Simulation summary

When the first transition state in the aqueous cleavage of the Mo-O bond of MoO2(OH)-OMoO2OH (a cluster model of MoO3) by HF2⁻ (4 further explicit waters, etchant at 1 mol/L, a path on which the metal first binds the new group; at this point: Mo-F forms) is calculated with B3LYP-D4/C-PCM, the molybdenum–oxygen separation along the bond to the leaving group is 1.848 Å, the magnitude of the imaginary wavenumber is 82 1/cm, the d(Mo–F) of the forming bond is 2.974 Å and the angle between the incoming and leaving groups at the reaction center is 76 °.